Ba2Pt4Zn3Ga (space group P-4m2, no. 115) was studied in r2SCAN, where its orbital-resolved DOS at E_F for Ba 5d (eV⁻¹ per Ba atom) equals 0.47, its orbital-resolved DOS at E_F for Pt 5d (eV⁻¹ per Pt atom) equals 0.25, its orbital-resolved DOS at E_F for Zn 3d (eV⁻¹ per Zn atom) equals 0.007, its orbital-resolved DOS at E_F for Ga 4s (eV⁻¹ per Ga atom) equals 0.068 and its orbital-resolved DOS at E_F for Ga 4p (eV⁻¹ per Ga atom) equals 0.66. LaMg3As3 (space group Pnma, no. 62) was studied in r2SCAN shifted to the HSE06 gap, where its long-wavelength refractive index equals 3.17, its high-frequency dielectric constant equals 10.0, its optical constant n at 589 nm equals 4.01, its double refraction at long wavelengths equals 0.104, its birefringence at a wavelength of 589 nm equals 0.276 and its direct absorption onset at α = 1 μm⁻¹ equals 1.64 eV. Within r2SCAN, Ti2Ni2Cu2GaAl (space group P-4m2, no. 115) is found to have a wavelength at the reflectance minimum of 620 nm and a reflectance at the dip minimum of 41 %. CaNiPN (space group P4/nmm, no. 129) was studied in r2SCAN, where its elastic constant C11 equals 213 GPa, its elastic constant C12 equals 78.0 GPa, its elastic constant C13 equals 82.2 GPa, its elastic constant C33 equals 281 GPa, its elastic constant C44 equals 80.1 GPa and its elastic constant C66 equals 54.5 GPa. Within r2SCAN, Hf5Co2 (space group C2/c, no. 15) is found to have an E_form of -0.16 eV/atom. Within r2SCAN, MgTeO4 (space group Pbcn) is found to have a distance between the nearest tellurium and oxygen atoms of 1.84 Å and a distance between the nearest magnesium and oxygen atoms of 2.11 Å. Within r2SCAN, La2InSi (space group Amm2, no. 38) is found to have an E_form of -0.71 eV/atom. Within r2SCAN+rVV10, Rb4K2SbAs (space group P-6m2, no. 187) is found to have a VB1–VB2 splitting of 0.00 eV. Within r2SCAN+rVV10, TmHI2 (space group R3m, no. 160) (remark: 4f levels left out) is found to have an E_above_hull of 0.0 meV atom⁻¹, a mass per unit volume of 6.88 g/cc and a SOC-corrected formation energy of -1.339 eV/atom. Within r2SCAN, PbCdO3 (space group Pnma, no. 62) is found to have a m_e* of 0.13 m₀. Within HSE06, Ag3O2(CO3)2 (space group P21/c, no. 14) is found to have a theoretical VBM–CBM gap of 0.93 eV. Within r2SCAN, Sc6CoAs2 (space group P-62m, no. 189) is found to have a lightness in the CIE L*a*b* color space of 73, a CIE a* of 0.00, a b* (CIELAB color) of 7 and a C* of 7. Within r2SCAN+rVV10 shifted to the HSE06 gap, BaZrSe3 (space group Pnma, no. 62) is found to have a long-wavelength refractive index of 3.08, a high-frequency dielectric constant of 9.49, an optical constant n at 589 nm of 3.52, a double refraction at long wavelengths of 0.040, a birefringence at a wavelength of 589 nm of 0.108 and a direct absorption onset at α = 1 μm⁻¹ of 1.44 eV. Within r2SCAN, BaHg2F8 (space group C2, no. 5) is found to have an E_form of -2.08 eV/atom. Within r2SCAN, HfTiSbP (space group P63mc, no. 186) is found to have an atomic volume of 19.3 A^3/atom. Within r2SCAN, SrAg2CuF6 (space group P21/c, no. 14) is found to have an effective electron mass in the b direction of 7.8 m₀ and an electron mass parallel to the a-axis of 9.8 m₀. Within r2SCAN+rVV10, C7H5BrN2S (space group P-1) is found to have a carbon 2p occupation number per atom of 2.7, a C 2p-band center vs. VBM (occupied states) of -4.79 eV, a hydrogen 1s occupation number per atom of 0.7, a H 1s-band center vs. VBM (occupied states) of -6.55 eV, a nitrogen 2p occupation number per atom of 3.4 and a N 2p-band center vs. VBM (occupied states) of -4.59 eV. CoSe5 (space group P2/m, no. 10) was studied in r2SCAN, where its Bader partial charge averaged over Co sites equals 0.53 e and its Bader partial charge averaged over Se sites equals -0.11 e. Cs3Ge2S4 (space group C2/c, no. 15) was studied in r2SCAN+rVV10, where its average QTAIM atomic volume of Cs equals 38.8 Å3, its average QTAIM atomic volume of Ge equals 21.2 Å3 and its average QTAIM atomic volume of S equals 35.3 Å3. Within r2SCAN+U shifted to the HSE06 gap, NiCr2PaO8 (space group I-4m2, no. 119) is found to have a refractive index at 589 nm (E ⊥ c) of 2.42 and a c-axis refractive index at 589 nm of 2.69. Within r2SCAN, the Mössbauer hyperfine parameters of 237Np in Ba2La3NpN6 (space group C2/m, no. 12) is found to have a Np isomer shift relative to NpAl2 of -40 mm/s. Within r2SCAN+rVV10, C20H20F4N8O10 (space group P-1) is found to have an electron DOS effective mass of 6.0 m₀, a conduction band effective density of states N_c at 300 K of 3.7e+20 per cm³, an energy separation to the next conduction band of 0.03 eV, an effective mass (holes) of 14 m₀, a hole density-of-states effective mass of 8.6 m₀ and a N_V (300 K) of 6.3e+20 per cm³. CuMoTeO6 (space group P-421m, no. 113) was studied in r2SCAN+rVV10, where its mass per unit volume equals 5.51 g/cc. Within r2SCAN, Hf2InAl (space group P4/mmm) is found to have an electronic DOS at the Fermi energy of 0.68 per eV per atom.